DFT results

formula, space group, system, functional, remark, Bader charge of the As atom (defect charge +3) [e]
ZrSiO4, I41/amd, interstitial As, DFT (r2SCAN), the guest may have taken a host atom's site, 1.95